Calculations on LiO6PtY2 (P21/c) with r2SCAN yield a volume of 11 Å³ per atom.
Calculations on MgAu2 (I4/mmm) with r2SCAN yield a volume of 18 Å³ per atom.
Calculations on Ag3S4V (P-43m) with r2SCAN+rVV10 yield a volume of 26 Å³ per atom.
With r2SCAN+rVV10, we obtain for CsLiO (Cmce) a volume of 19 Å³ per atom.
Calculations on La4Ni2InGe4 (C2/m) with r2SCAN yield a volume of 23 Å³ per atom.
With r2SCAN, we obtain for Bi2Mg2Pd (Ibam) a volume of 24 Å³ per atom.
Calculations on SrRhAl5 (P4/mmm) with r2SCAN yield a volume of 19 Å³ per atom.
With r2SCAN, we obtain for Cs3NpO4(OH)2·3H2O (C2/c) a volume of 14 Å³ per atom.
Calculations on HfInZn2Zr (Amm2) with r2SCAN yield a volume of 19 Å³ per atom.
With r2SCAN+rVV10, we obtain for K3DySc2Te6 (C2/m) a volume of 33 Å³ per atom.
With r2SCAN, we obtain for ordered Ta0.5Nb0.5 (P21/m) a volume of 18 Å³ per atom.
With r2SCAN, we obtain for PaTcO5 (C2/c) a volume of 14 Å³ per atom.